First-principles data

[RPBE] SrAl2TiO6 (I-42m): formation energy = -2.6 eV/atom